## non-crystalline In–Ga–Zn oxide with [In]:[Ga]:[Zn] = 4:1:1, O atom (bonded to 4 In; 2.74 Å from the defect) at an O vacancy holding one H (charge -1; as H on metal; the missing O was bonded to 4 In; nearest metals In at 1.8 Å, In at 2.0 Å, In at 2.6 Å, In at 2.8 Å and In at 3.4 Å)
DFT-r2SCAN results
remark: such values missed their lab check; a learned potential made the glass; it may ionize in a larger cell; metals trap two of the electrons, and in HSE06 such forms are almost never as stable as charge +1
nuclear quadrupole coupling constant C_Q of ¹⁷O: -3.51 MHz
EFG asymmetry parameter η: 0.69

## amorphous In-Ga-Zn oxide (In:Ga:Zn = 2:1:2), O atom (bonded to 1 In and 3 Zn; 3.66 Å from the defect) at an O vacancy holding one H (charge +1; as H on metal; the missing O was bonded to 2 In and 2 Zn; nearest metals In at 2.1 Å, In at 2.3 Å, Zn at 2.5 Å, Zn at 3.1 Å and In at 3.7 Å)
DFT-r2SCAN results
remark: such values missed their lab check; a learned potential made the glass; the sign means little, as η is near 1
nuclear quadrupole coupling constant C_Q of ¹⁷O: 2.19 MHz
EFG asymmetry parameter η: 0.92

## non-crystalline In–Ga–Zn oxide with [In]:[Ga]:[Zn] = 2:1:1, O atom (bonded to 3 In and 1 Ga at 1.97 to 2.22 Å), defect-free, quenched sample 6
HSE06 on r2SCAN geometries results
remark: such values missed their lab check; a learned potential made the glass
nuclear quadrupole coupling constant C_Q of ¹⁷O: 3.69 MHz

## underdense amorphous InGaZnO<sub>4</sub> of density 4.75 g/cm³, O atom (bonded to 2 Ga and 1 Zn; 2.92 Å from the defect) at an O vacancy holding one H (charge +1; as H on metal; the missing O was bonded to 2 In and 1 Ga; nearest metals Ga at 1.8 Å, In at 2.3 Å, In at 2.4 Å, Ga at 3.3 Å and Zn at 3.4 Å)
HSE06 on r2SCAN geometries results
remark: such values missed their lab check; a learned potential made the glass
nuclear quadrupole coupling constant C_Q of ¹⁷O: 5.86 MHz

## amorphous oxide of In and Ga in the atomic ratio 1:1, O atom (bonded to 1 In and 2 Ga; 3.56 Å from the defect) at an O vacancy (charge +2; the missing O was bonded to 2 In and 1 Ga; nearest metals In at 2.1 Å, In at 2.7 Å, Ga at 3.0 Å, Ga at 3.1 Å and Ga at 3.2 Å)
LAK on r2SCAN geometries results
remark: such values missed their lab check; a learned potential made the glass; includes a lasting rearrangement of the glass
nuclear quadrupole coupling constant C_Q of ¹⁷O: 4.85 MHz

## amorphous In<sub>2</sub>O<sub>3</sub>, O atom (bonded to 4 In; 3.28 Å from the defect) at an O vacancy holding two H (charge +2; as one H on metal and a hydroxyl; the missing O was bonded to 4 In; nearest metals In at 2.0 Å, In at 2.3 Å, In at 2.4 Å, In at 3.0 Å and In at 3.7 Å)
DFT-r2SCAN results
remark: such values missed their lab check; a learned potential made the glass
nuclear quadrupole coupling constant C_Q of ¹⁷O: 3.51 MHz
EFG asymmetry parameter η: 0.81

## amorphous In-Ga-Zn oxide (In:Ga:Zn = 1:1:4), O atom (bonded to 1 In and 3 Zn; 2.92 Å from the defect) at an O vacancy (charge 0; the missing O was bonded to 4 Zn; nearest metals Zn at 1.5 Å, Zn at 1.8 Å, Zn at 1.9 Å, Zn at 3.2 Å and Zn at 3.3 Å)
HSE06 on r2SCAN geometries results
remark: such values missed their lab check; a learned potential made the glass
nuclear quadrupole coupling constant C_Q of ¹⁷O: 4.35 MHz

## non-crystalline In–Ga–Zn oxide with [In]:[Ga]:[Zn] = 1:3:2, O atom (bonded to 2 Ga and 2 Zn; 3.54 Å from the defect) at an O vacancy holding one H (charge +1; as H on metal; the missing O was bonded to 3 Ga; nearest metals Ga at 1.7 Å, Ga at 1.9 Å, Ga at 2.0 Å, Zn at 3.5 Å and Zn at 3.5 Å)
DFT-r2SCAN results
remark: such values missed their lab check; a learned potential made the glass; the sign means little, as η is near 1
nuclear quadrupole coupling constant C_Q of ¹⁷O: -3.27 MHz
EFG asymmetry parameter η: 0.93

## non-crystalline In–Ga–Zn oxide with [In]:[Ga]:[Zn] = 1:3:6, O atom (bonded to 1 Ga and 3 Zn at 1.88 to 2.07 Å), defect-free, quenched sample 1
r2SCAN with semicore states results
remark: such values missed their lab check; a learned potential made the glass
nuclear quadrupole coupling constant C_Q of ¹⁷O: -3.27 MHz

## amorphous oxide of Ga and Zn in the atomic ratio 1:1, O atom (bonded to 1 Ga and 3 Zn; 2.92 Å from the defect) at an O vacancy holding one H (charge -1; as H on metal; the missing O was bonded to 1 Ga and 3 Zn; nearest metals Ga at 1.5 Å, Zn at 1.7 Å, Zn at 1.8 Å, Zn at 2.0 Å and Ga at 3.3 Å)
DFT-r2SCAN results
remark: such values missed their lab check; a learned potential made the glass; metals trap two of the electrons, and in HSE06 such forms are almost never as stable as charge +1
nuclear quadrupole coupling constant C_Q of ¹⁷O: 2.20 MHz
EFG asymmetry parameter η: 0.34

## non-crystalline In–Ga–Zn oxide with [In]:[Ga]:[Zn] = 1:2:1, O atom (bonded to 1 In, 1 Ga and 1 Zn; 2.72 Å from the defect) at an O vacancy holding two H (charge +2; as one H on metal and a hydroxyl; the missing O was bonded to 1 In, 2 Ga and 1 Zn; nearest metals Zn at 1.8 Å, In at 2.0 Å, Ga at 2.4 Å, Ga at 2.8 Å and Ga at 3.2 Å)
LAK on r2SCAN geometries results
remark: such values missed their lab check; a learned potential made the glass; includes a lasting rearrangement of the glass
nuclear quadrupole coupling constant C_Q of ¹⁷O: 4.69 MHz

## amorphous oxide of In and Zn in the atomic ratio 5:1, O atom (bonded to 3 In; 3.40 Å from the defect) at an O vacancy holding one H (charge +1; as H on metal; the missing O was bonded to 3 In and 1 Zn; nearest metals In at 2.0 Å, Zn at 2.5 Å, In at 2.6 Å, In at 2.8 Å and In at 3.0 Å)
HSE06 on r2SCAN geometries results
remark: such values missed their lab check; a learned potential made the glass
nuclear quadrupole coupling constant C_Q of ¹⁷O: 6.44 MHz

## amorphous Ga<sub>2</sub>O<sub>3</sub>, O atom (bonded to 3 Ga; 2.55 Å from the defect) (the lower in coupling of 2 such) at an O vacancy holding one H (charge -1; as H on metal; the missing O was bonded to 3 Ga; nearest metals Ga at 1.6 Å, Ga at 1.9 Å, Ga at 2.4 Å, Ga at 3.2 Å and Ga at 3.5 Å)
LAK on r2SCAN geometries results
remark: such values missed their lab check; a learned potential made the glass; metals trap two of the electrons, and in HSE06 such forms are almost never as stable as charge +1
nuclear quadrupole coupling constant C_Q of ¹⁷O: 5.59 MHz

## amorphous oxide of In and Zn in the atomic ratio 2:1, O atom (neighbours In at 2.09 Å (which has 4 O), In at 2.18 Å (5 O), In at 2.21 Å (6 O), In at 2.26 Å (5 O); 2.44 Å from the defect) at an O vacancy holding one H (charge +1; as H on metal; the missing O was bonded to 4 In; nearest metals In at 2.1 Å, In at 2.2 Å, In at 2.6 Å, In at 3.0 Å and In at 3.5 Å)
LAK on r2SCAN geometries results
remark: such values missed their lab check; a learned potential made the glass
nuclear quadrupole coupling constant C_Q of ¹⁷O: -2.13 MHz
EFG asymmetry parameter η: 0.71

## amorphous In-Ga-Zn oxide (In:Ga:Zn = 2:1:3), O atom (bonded to 1 In, 1 Ga and 1 Zn; 3.96 Å from the defect) at interstitial H (charge -1; as a hydroxyl; nearest metals Zn at 2.5 Å, Zn at 2.6 Å, In at 2.7 Å, In at 2.9 Å and Zn at 2.9 Å)
DFT-r2SCAN results
remark: such values missed their lab check; a learned potential made the glass; it may ionize in a larger cell; metals trap two of the electrons, and in HSE06 such forms are almost never as stable as charge +1
nuclear quadrupole coupling constant C_Q of ¹⁷O: 4.63 MHz
EFG asymmetry parameter η: 0.84

## amorphous oxide of In and Ga in the atomic ratio 2:1, O atom (bonded to 4 In at 2.13 to 2.28 Å), defect-free, quenched sample 1
LAK on r2SCAN geometries results
remark: such values missed their lab check; a learned potential made the glass
nuclear quadrupole coupling constant C_Q of ¹⁷O: -2.65 MHz

## non-crystalline In–Ga–Zn oxide with [In]:[Ga]:[Zn] = 1:1:2, O atom (bonded to 1 In and 3 Zn; 3.09 Å from the defect) at an O vacancy (charge 0; the missing O was bonded to 1 In and 3 Zn; nearest metals In at 1.6 Å, Zn at 1.8 Å, Zn at 2.3 Å, Zn at 2.4 Å and Ga at 3.6 Å)
DFT-r2SCAN results
remark: such values missed their lab check; a learned potential made the glass
nuclear quadrupole coupling constant C_Q of ¹⁷O: 1.90 MHz
EFG asymmetry parameter η: 0.49

## amorphous In-Ga-Zn oxide (In:Ga:Zn = 3:1:1), O atom (bonded to 1 In and 3 Zn; 2.65 Å from the defect) at interstitial H (charge -1; as H on metal; nearest metals In at 1.9 Å, In at 1.9 Å, Ga at 2.7 Å, Zn at 3.0 Å and Zn at 3.0 Å)
HSE06 on r2SCAN geometries results
remark: such values missed their lab check; a learned potential made the glass; usually not the lowest form at this charge; includes a lasting rearrangement of the glass
nuclear quadrupole coupling constant C_Q of ¹⁷O: 2.84 MHz

## non-crystalline In–Ga–Zn oxide with [In]:[Ga]:[Zn] = 2:3:1, O atom (bonded to 1 In, 2 Ga and 1 Zn; 2.69 Å from the defect) at an O vacancy holding one H (charge +1; as H on metal; the missing O was bonded to 1 In and 2 Ga; nearest metals Ga at 1.7 Å, In at 2.0 Å, Ga at 2.8 Å, Ga at 2.9 Å and Ga at 3.3 Å)
HSE06 on r2SCAN geometries results
remark: such values missed their lab check; a learned potential made the glass
nuclear quadrupole coupling constant C_Q of ¹⁷O: 3.29 MHz

## non-crystalline In–Ga–Zn oxide with [In]:[Ga]:[Zn] = 3:1:2, O atom (bonded to 1 In, 1 Ga and 1 Zn; 2.60 Å from the defect) at interstitial H (charge -1; as H on metal; nearest metals Zn at 1.6 Å, Zn at 1.7 Å, Ga at 3.1 Å, In at 3.3 Å and In at 3.3 Å)
LAK on r2SCAN geometries results
remark: such values missed their lab check; a learned potential made the glass; usually not the lowest form at this charge
nuclear quadrupole coupling constant C_Q of ¹⁷O: 4.26 MHz

## amorphous oxide of In and Ga in the atomic ratio 3:1, O atom (bonded to 1 In and 2 Ga; 3.51 Å from the defect) at interstitial H (charge +1; as a hydroxyl; nearest metals Ga at 2.5 Å, In at 2.7 Å, Ga at 2.9 Å, Ga at 3.2 Å and In at 3.2 Å)
DFT-r2SCAN results
remark: such values missed their lab check; a learned potential made the glass
nuclear quadrupole coupling constant C_Q of ¹⁷O: 5.08 MHz
EFG asymmetry parameter η: 0.06

## amorphous oxide of In and Zn in the atomic ratio 1:1, O atom (neighbours Zn at 2.02 Å (which has 4 O), In at 2.08 Å (5 O), In at 2.12 Å (5 O), In at 2.32 Å (6 O); 2.94 Å from the defect) at an O vacancy holding one H (charge +1; as H on metal; the missing O was bonded to 4 In; nearest metals In at 2.1 Å, In at 2.2 Å, In at 2.8 Å, Zn at 3.2 Å and In at 3.2 Å)
DFT-r2SCAN results
remark: such values missed their lab check; a learned potential made the glass; includes a lasting rearrangement of the glass
nuclear quadrupole coupling constant C_Q of ¹⁷O: -2.39 MHz
EFG asymmetry parameter η: 0.58

## non-crystalline In–Ga–Zn oxide with [In]:[Ga]:[Zn] = 4:2:3, O atom (bonded to 2 In and 2 Zn at 1.92 to 2.27 Å), defect-free, quenched sample 5
r2SCAN with semicore states results
remark: such values missed their lab check; a learned potential made the glass
nuclear quadrupole coupling constant C_Q of ¹⁷O: 3.57 MHz

## non-crystalline In–Ga–Zn oxide with [In]:[Ga]:[Zn] = 5:1:6, O atom (bonded to 2 In and 2 Zn at 1.95 to 2.27 Å), defect-free, quenched sample 1
LAK on r2SCAN geometries results
remark: such values missed their lab check; a learned potential made the glass
nuclear quadrupole coupling constant C_Q of ¹⁷O: 1.20 MHz